First-principles data

According to r²SCAN, MgCu2HfTe4 (I-42m) (-3% biaxial strain in the (001) plane) has a lowest optical phonon at the zone centre (negative if imaginary) of 43.14 cm⁻¹.

At the r²SCAN level, In2Al4P5Sb (P3m1) shows a formation energy of -0.50 eV per atom.

At the HISS level, MnIn (P6/mmm, no. 191) shows a magnetic moment of 2.12 μB per atom.

At the PET-OMAD-S (machine-learned potential) level, Cu$_2$GeSe$_2$Te (Imm2, no. 44) shows a bulk modulus of 63 GPa.

According to PET-OMat-S (machine-learned potential), HfCoNiSi$_3$ (R3m, no. 160) (pressurized to 8 GPa) (remark: without LO-TO splitting) has a highest zone-center phonon of 368 cm⁻¹.

According to r2SCAN+rVV10, Hf$_3$CuZn$_2$ (P4/mmm, no. 123) has a calculated band gap of 0.00 eV.

According to PET-MAD-S 1.6 (machine-learned potential), AgBeAs (P6$_3$/mmc, no. 194) has a formation energy of 0.09 eV per atom.

According to r2SCAN+rVV10, ordered Cd$_{0.25}$Hg$_{0.75}$S (R3m, no. 160) (pressurized to 0.5 GPa) has a volume of 25.3 Å³ per atom.